Calculations on a free-standing 2D crystal of SnPtS2Te2 with optB86b-vdW (remark: doubtful) yield an E_vac − E_CBM of 4.45 eV. Calculations on a free-standing 2D crystal of Ga4TeSeS2 with GGA-PBEsol (remark: doubtful) yield an E_vac − E_CBM of 4.20 eV. With HSE, we obtain for a free-standing 2D crystal of ZrSSe (remark: doubtful) an E_vac − E_CBM of 4.89 eV. With r²SCAN, we obtain for a free-standing 2D crystal of SnSb2Te4 an E_vac − E_CBM of 4.18 eV.